Computed values

According to DFT-PBEsol, CaHf4Zn5(110) in P4/mmm (9.4 Å film) has a work function of 3.96 eV. According to r2SCAN+D4, As4La5S in I4/mmm has a formation energy of -2.00 eV/atom. According to r2SCAN+D3(BJ), C_N in IrN3Sr3 in P6_3/m (1 in 12) has a density of states within about 0.4 eV of the Fermi level of 0.546 states/eV per atom. According to DFT-r2SCAN, Al6HfSc2Zr3 in Imm2 has a volume of 19.1 Å³/atom. According to DFT-r2SCAN, Al3Fe2(001) in I4/mmm (7.1 Å film) has a density of states within about 0.2 eV of the Fermi level of 0.508 states/eV per atom and a largest spin moment on one atom of 0.056 μB. At the DFT-HSE06 level, P_Pt^0 in PPt3Se4Y8 in R-3m (32-atom cell, from the pure elements) (remark: doubtful: it includes the strain energy of another functional's geometry) shows a formation energy of -1.55 eV. At the PBEsol+D3(BJ) level, Au_Cu in CuIn5 in I4/mcm (1 in 4) shows a density of states within about 0.4 eV of the Fermi level of 0.386 states/eV per atom. At the PET-MAD-S 1.6 (machine-learned potential) level, V_Cu^0 (4-fold site) in As5Cu6Sr2 in I4/mmm (26-atom cell, from the pure elements) shows a formation energy of 0.05 eV. At the HSE12 level, AsIn4P3(11-20) in R3m (8.4 Å film) shows an ionization potential of 5.70 eV. At the EAM (force field) level, Au3Ag5 in I-4m2 shows a shear modulus (Hill average) of 33.98 GPa, a Young's modulus (Hill average) of 93.34 GPa, an elastic constant C11 of 145.9 GPa, an elastic constant C12 of 109.2 GPa, an elastic constant C13 of 112.0 GPa and an elastic constant C33 of 150.4 GPa. At the DFT-r2SCAN level, AgAuCuIn3(110) in C2/m (14.1 Å film) shows a surface energy of 0.52 J/m2. At the N12 level, Cl6Cs2Pb(10-10) in P-3m1 (12.6 Å film) shows an electron affinity of 4.70 eV. At the DFT-r2SCAN level, I_i^0 in HIOSr in P6_3mc (32-atom cell) shows a net spin moment of the cell of 1 μB and a largest spin moment on one atom of 0.348 μB. At the AM05 level, Ni3Sr2(11-20) in P-3m1 (8.1 Å film) shows a density of states within about 0.2 eV of the Fermi level of 1.142 states/eV per atom. According to DFT-PBEsol, the (001) surface of Pd4Au3Sn2 in C2/m (8.4 Å film) has a density of states within about 0.2 eV of the Fermi level of 0.472 states/eV per atom. According to DFT-r2SCAN, BiCsHIn in P3m1 (remark: doubtful: the gap is so narrow that the bands may be inverted) has an electron effective mass of 0.03 m_e.